Simulation summary

formula & space group & case & method & result \\
\hline
triclinic ordered Na3.5Li0.5B2O5 & P1 & -2% (001) biaxial strain & SevenNet-l3i5 (machine-learned potential) & strain energy per atom 1.813 meV/atom; ⟨σ∥⟩ (tension positive) -1.280 GPa \\
rhombohedral ordered ZnSe0.5Te0.5 & R3m & - & Stillinger-Weber (force field) & G_VRH 32.73 GPa; VRH-averaged elastic modulus E 86.15 GPa; single-crystal elastic constant C11 133.8 GPa; single-crystal elastic constant C12 61.84 GPa; single-crystal elastic constant C13 49.13 GPa; single-crystal elastic constant C33 118.8 GPa \\